First-principles data

Ir(111), with a quarter layer of O in fcc hollows (2×2), band of the symmetric Ir-O stretch of OH bonded to two Ir (one mode per cell) at the reacting site after the step RuCp2 → C10H9Ru* + H* (RuCp2 dissociates at a C-H bond of a ring), 1.0 nm² cell / rev-vdW-DF2 (remark: not checked against measurements; the product may have lower forms) / infrared band strength per cell for out-of-plane polarisation 3.5 km/mol
elementary step H2O* → OH* + H* on Mo(321) precovered with 2.4 cyclopentadienyl groups per nm², 1.67 nm² cell / harmonic transition-state theory on optB88-vdW//rev-vdW-DF2 (remark: the same calculation in rev-vdW-DF2 missed its lab check on clean surfaces' barriers; the layer rearranges into a lower form than its reference; the layer has a lower arrangement that the search missed) / log10 of the backward rate constant in site⁻¹ s⁻¹ at 300 °C and unit coverages -4.4
ML NbOCl2 (structure type: NbOI2), at -1% biaxial strain, relaxed from a polar start / r2SCAN+rVV10 (remark: not checked against measurements) / lattice parameter along the metal-oxygen chain axis 3.827 angstrom / lattice constant along the halide-bridged axis 6.613 angstrom / distance between the top and bottom atomic planes 3.92 angstrom / metal-metal distance alternation across the halogen bridges, long minus short 0.797 angstrom / in-plane polarization P_2D 101 pC/m / cation effective charge over the full polar displacement 10.2 e
amorphous In-Ga-Zn-O (In:Ga:Zn = 1:4:1), O atom (bonded to 1 In and 2 Ga; 2.49 Å from the defect) at interstitial H (charge +1; as a hydroxyl; nearest metals Ga at 2.3 Å, Zn at 2.3 Å, Ga at 2.4 Å, Ga at 2.5 Å and In at 2.8 Å) / DFT-r2SCAN (remark: such values missed their lab check; a learned potential made the glass) / ¹⁷O C_Q 5.25 MHz / ηQ 0.67